Task: estimate the DFT (PBEsol) result for Hf$_{3}$Co$_{4}$Al (No. 166) (lattice fixed to that of Hf$_{3}$Ru$_{4}$Al).
Answer: magnetic moment 0.37 μB per atom

Q: What does rSCAN give for Zn2Ge (Fm-3m)?
A: The density of states within about 0.2 eV of the Fermi level is 0.178 states/eV per atom and the mean Fermi velocity is 10.47 10⁵ m/s.